Calculations on a surface Si atom (bonded to 3 Si, and to Cl of the adsorbate; 1.2 Å below the adsorbate-free surface's top heavy atom) beside reacted HfCl4 (split into Cl3Hf (on Si) and Cl (on Si)) on bare Si(111), with adatoms and rest atoms (2×2) (coverage 0.65 per nm²) with r2SCAN on r2SCAN+rVV10 geometries (remark: the real surface's full reconstruction is left out; other products may be lower) yield a ground-state Bader charge of Si of 0.56 e and a final-state Bader charge of Si, including the core-hole charge of -0.64 e. With r2SCAN on r2SCAN+rVV10 geometries, we obtain for a surface Si atom (bonded to 3 O, and to O of the adsorbate; 2.3 Å below the adsorbate-free surface's top heavy atom) beside reacted O3 (turned into CH3O3 (with CH3 from the slab, on Si)) on low-cristobalite SiO2(101) with surface Si–CH3 species at an areal density of 4.9 nm⁻² (coverage 0.61 per nm²) (remark: other products may be lower) a ground-state Bader charge of Si of 3.22 e and a final-state Bader charge of Si, including the core-hole charge of 3.47 e.